[r2SCAN+rVV10] AlN(10-10) surface terminated by one NH2 per top-layer Al and one H per top-layer N, reaction N-H* + N-AlCl2* → (N)2AlCl* + HCl (later ligand exchange; following N-H* + AlCl3 → N-AlCl2* + HCl; the grafted Al is bonded to one N and two NH2 of the surface), 0.93 nm² cell (remark: may be largely strain; other bonds change too): length of the new Al-N bond in the product = 1.95 Å
[r2SCAN+rVV10] α-Al2O3(0001), hydroxylated, 15.3 bridging OH groups/nm², reaction OH* + aniline → NHPh* + H2O (surface group's replacement), 1.37 nm² cell (remark: the product isn't quite the equation's): length of the new Al-N bond in the product = 1.83 Å
[r2SCAN+rVV10] β-Si3N4(0001) with 6.0 NH2 and 6.0 NH per nm², reaction N-H* + AlMe3 → N-AlMe2* + CH4 (first ligand exchange), 1.50 nm² cell: length of the new Al-N bond in the product = 1.78 Å